Simulation summary

formula & case & method & remark & energy of the VBM above the Fermi level for the undoped host at the same hole concentration, assuming rigid bands [eV] & rigid-band DOS at E$_F$ of the host at the same p-type carrier concentration [per eV per cm³] \\
\hline
SiGe (F-43m) with 6.25% of the Ge atoms replaced by Cd (1.5×10²¹ cm⁻³) & ordered alloy supercell, periodic charge-neutral doping, pristine r2SCAN lattice constants, SOC not included & r²SCAN & not checked against measurements & 0.673 & 7.8e+21 \\